Simulation summary

[DFT-PBEsol] monoclinic MgMn₃OTe₃ [No. 5]: density = 5.372 g/cm³, mean distance to the nearest neighbour = 2.327 Å, lattice constant a = 8.044 Å, lattice constant b = 11.71 Å, lattice constant c = 3.871 Å, β of the conventional cell = 94.32 °